DFT results

With ωB97M-V/SMD//B3LYP-D4, we obtain for the aqueous cleavage of the Si-Si bond of SiH2(OH)-SiF3 (a cluster model of silicon) by HF2⁻ (3 further explicit waters, etchant at 1 mol/L, associative path) (remark: this method missed its lab check) a ΔG‡(25 °C, largest rise from reactants or any earlier minimum) of 22.1 kJ/mol, a lg(k/s⁻¹) per bond from Eyring theory at 25 °C and c(etchant) = 1 mol/L of 8.9 and a per-bond log_10(k_TST/L mol⁻¹ s⁻¹) at 25 °C in the dilute limit of 8.9. With ωB97X-D3(BJ), we obtain for gaseous SiH(OMe)3⁺ (doublet, cation of: trimethoxysilane) a distance from central Si to ligand H of 1.466 Å, a center-to-ligand d_min(Si–O) of 1.587 Å, a max. central atom-ligand distance d(Si-O) of 1.771 Å, a smallest H–Si–O valence angle of 106 degrees, a widest angle at silicon between Si–H and Si–O bonds of 118 degrees and a θ_min(O–Si–O) of 95 degrees. Calculations on the ligand transfer F* + SiCl2(CH3)2 → Cl* + SiFCl(CH3)2, which hands Cl to a top Mg atom (originally bonded to 5 F) on MgF2(110) (1.58 nm² cell) with r2SCAN+rVV10 (remark: not checked against measurements) yield an E_ads of the reactant prior to reaction (more negative = stronger binding) of -1.05 eV and a ΔE from separated reactants to adsorbed products, prior to desorption of -0.96 eV. With r2SCAN with HSE06 band edges, we obtain for a boron substitutional on carbon in orthorhombic Si2CN4 (Aea2) (chemical potentials referenced to the elemental phases) (remark: not checked against measurements) a defect formation enthalpy with the Fermi energy at midgap of -0.79 eV and a defect charge state q (E_F at midgap) of -1 e. Calculations on the second transition state in the aqueous oxidation of the Ge-Si bond of Ge(SiH3)(OH)2-SiH3 (a cluster model of SiGe) by peracetic acid with HF (3 further explicit waters, etchant at 1 mol/L, its parts already together, multistep oxidation; at this point: Ge-O forms, Ge-Si breaks, O-O breaks and H transfer) with B3LYP-D4/C-PCM yield a Ge–Si(leaving group) distance of 2.572 Å, an imaginary-mode frequency ν_i (magnitude) of 178 cm-1, a r(Ge–O, forming) of 2.662 Å and a ∠(forming bond, bond to LG) of 41 degrees. Calculations on a defect pair of an aluminum substitutional on silicon and an aluminum substitutional on silicon in alpha-quartz SiO2 (P3221) (charge -1, spin 1/2, about C1 symmetry, nucleus: O with 1 Si at 1.58 Å and 1 Al at 1.71 Å, 2.67 Å from the atom with the most spin) with HSE06 yield a local p-channel spin population (PAW-sphere projection) of 0.037 electrons. Calculations on a Zn atom (bonded to 4 O at 1.92 to 2.10 Å) in amorphous GaZnO_x (Ga/Zn = 1/1) (defect-free quenched configuration #2) with HSE06 on r2SCAN geometries (remark: such values missed their lab check; a learned potential made the glass) yield a C_Q(⁶⁷Zn) of 19.6 MHz. Calculations on an N atom (bonded to 2 Si of the surface) of reacted NF3 (split into N (on Si) and 3 × F (on Si)) on Si(100)-(2×1), with one Cl on each dimer atom (coverage 0.85 per nm²) with r2SCAN+rVV10 (remark: other products may be lower) yield a length of the shortest bond from nitrogen to surface silicon of 1.61 Å, a max. N-Si bond length (adsorbate-substrate) of 1.67 Å and a vertical distance above the highest heavy atom of the adsorbate-free surface of -2.0 Å. With PBEsol (partly with r2SCAN force constants) + T-matrix and Boltzmann transport, we obtain for Sb on As's site in zinc-blende InAs (F-43m) (neutral, 1e20 defects/cm³) (remark: the same calculation in r2SCAN missed its lab check; the host's gap nearly or wholly closes in this functional) a mean phonon-defect scattering rate at 0.5 THz (mass perturbation only) of 0.013 ns⁻¹, a mean phonon-defect scattering rate at 1 THz (mass perturbation only) of 0.52 ns⁻¹, a mean phonon-defect scattering rate at 1.5 THz (mass perturbation only) of 4.8 ns⁻¹ and a mean phonon-defect scattering rate at 2 THz (mass perturbation only) of 2.4 ns⁻¹. With r2SCAN + Boltzmann transport, we obtain for fcc Rh(111) with a H coverage of 8.0 atoms/nm², randomly deposited and annealed (averaged over 2 configurations, surface cell area 100 Å²) (remark: this method missed its lab check) a diffusivity of surface scattering, 1 - p (0 if perfectly specular) of 0.675 and an excess resistivity × film thickness per surface, thick-film limit of 3.50 μΩ cm nm. Calculations on a nickel substitutional on boron in c-BN with DD-RSH-CAM (remark: less sure for a partly filled d or f shell; this method missed its lab check) yield a donor level (1+/0) above E_v of 0.17 eV, a donor level (1+/0) below E_c of 6.37 eV, an acceptor level (0/1−) above E_v of 2.96 eV and an acceptor level (0/1−) below E_c of 3.58 eV. With harmonic transition-state theory on r2SCAN+rVV10//rev-vdW-DF2, we obtain for splitting of W(CH3)3(CH)* into co-products W(CH3)3* and CH* on the (110) face of tungsten (remark: the same calculation in rev-vdW-DF2 missed its lab check on barriers) a log10(k_1/s⁻¹), forward step, T = 200 °C of 5.9, a log10(k_1/s⁻¹), forward step, T = 300 °C of 7.1, a log10(k_1/s⁻¹), forward step, T = 400 °C of 7.8 and a common logarithm of the rate constant of the back reaction in s⁻¹ per site, at 300 °C and unit coverages of 4.3. Calculations on the reaction [C2H3O2]* + Hf(NMe2)4 → NMe2* + [C2H3O2]Hf(NMe2)3* (Hf(NMe2)4 = tetrakis(dimethylamido)hafnium) at a full inhibitor layer of acetic acid (bound by AcOH + OH* → C2H3O2* + H2O; 5.7 per nm²) on native oxide of Co metal (wurtzite CoO(0001) model, 5.7 bridging OH groups per nm²) (in-plane cell area 1.40 nm²) with r2SCAN+rVV10 (remark: an unconfirmed saddle) yield a reacting Hf-O distance at the transition state of 2.10 Å, a reacting N-Co distance at the transition state of 1.94 Å, a reacting Hf-N distance at the transition state of 2.95 Å and a reacting O-Co distance at the transition state of 4.20 Å. With RPBE, we obtain for interstitial O at the coincidence interface of NiAl(110) with Ru(0001) (one solute atom per 0.93 nm², matched at 8:15 surface cells, rotated by 30°, Ru strained by -0.2% and -2.2%) (remark: the same calculation in r2SCAN missed its lab check; an idealized interface, with no sites tried inside the Ru; the conductor would break within itself first) a Rice-Wang ΔW_sep per solute, solute retained on the cleaved Ru surface (< 0 embrittling) of -1.71 eV. Calculations on SiHMe3 adsorbed on β-Si3N4(0001) with 6.0 F and 6.0 NH per nm² (coverage 0.67 per nm², intact) with RPBE-D3//r2SCAN+rVV10 (remark: not checked against measurements) yield an E_ads (negative for stable adsorption) of -0.54 eV. Calculations on the gas-phase abstraction Ru(cymene)(tmm) + H → Ru(cyclo[C(C(CH3)2)CHCHC(CH3)CHCH])(tmm) + H2 (cymene: p-cymene, tmm: trimethylenemethane) with transition-state theory with Eckart tunneling on r2SCAN-D4//ωB97X-D3(BJ) (remark: not checked against measurements) yield a log10 of the high-pressure-limit rate constant (cm³ molecule⁻¹ s⁻¹) at 100 °C of -9.1, a log10 of the high-pressure-limit rate constant (cm³ molecule⁻¹ s⁻¹) at 200 °C of -9.3, a log10 of the high-pressure-limit rate constant (cm³ molecule⁻¹ s⁻¹) at 300 °C of -9.5 and a log10 of the high-pressure-limit rate constant (cm³ molecule⁻¹ s⁻¹) at 400 °C of -9.6. Calculations on the reaction Ti(CH3CH(CH3)O)* → Ti* + CH3CH(CH3)O* on Si-terminated C49-TiSi2(021) (axes a < c < b) with rev-vdW-DF2 (remark: this method missed its lab check; the saddle has no imaginary mode on a rigid slab) yield a reaction barrier measured from the adsorbed reactant of 1.58 eV. Calculations on the gas-phase reaction AlF3(C2H4) → AlF3 + C2H4 with ωB97M(2)//PBE0-D3(BJ) (remark: this method missed its lab check) yield a bond dissociation enthalpy at 298 K of 66.4 kJ/mol. With r2SCAN+rVV10, we obtain for one Mo atom on free-standing pristine monolayer 1T-SnS2 (at the transition state for passing through) a sheet deformation energy of 6.67 eV. With ωB97M-V/SMD//B3LYP-D4, we obtain for the aqueous-phase reaction of Al(OH)2(OAlF2(H2O))(H2O) with H2O2 to give AlF2(OOH)(H2O) and Al(OH)3(H2O) (undissociated solutes at 1 mol L⁻¹ in pure water, no explicit solvent molecules) (remark: checked against only a few measurements) a ΔG at 25 °C of 54.5 kJ/mol and an electronic reaction energy of 69.7 kJ/mol. With PBE0-D3(BJ)//ωB97X-D3(BJ), we obtain for the gas-phase dissociation WEtCl5 → WEtCl4 + Cl (remark: not checked against measurements) a 0 K bond dissociation energy of 1.98 eV. Calculations on one N2 molecule in hydrogenated amorphous silicon carbonitride (a-SiCN:H, 21 at.% H, Si46N32C26H28 cell) with transition-state theory on r2SCAN+rVV10 (remark: not checked against measurements; the glass is a bond-switching model; for the intact gas, which may also react with the glass; may be too low, as a cell with no path isn't counted; uncertain by an order of magnitude or more; a real film may be far more permeable; in some cells the gas only turns or shifts at the saddle, or the gas is partly an ion, which semilocal DFT favours, or the top is approximate, as no saddle converged) yield a base-10 logarithm of the dilute-gas permeability P in mol/(m s Pa) at 25 °C, median across 4 cells of -50.5, a base-10 logarithm of the dilute-gas permeability P in mol/(m s Pa) at 200 °C, median across 4 cells of -37.6 and a base-10 logarithm of the dilute-gas permeability P in mol/(m s Pa) at 400 °C, median across 4 cells of -30.9. With r2SCAN+rVV10, we obtain for zb-AlN:Ca,Hf with Ca on 12.5% and Hf on 12.5% of cation sites (unstressed, disorder represented by a single Al36Ca6Hf6N48 quasirandom cell) an effective coordination number of nitrogen of 3.6 and a mean interatomic distance from N to its bonded neighbors of 1.934 Å. Calculations on a single Ru adatom on a pseudomorphic Cu monolayer on Ru(0001) with r2SCAN+rVV10 (remark: the adatom is metastable, as it's lower once it enters or rearranges the surface; it's partly embedded in the top layer; the added element's arrangement is assumed) yield a ΔE for adatom–surface atom exchange of -1.152 eV.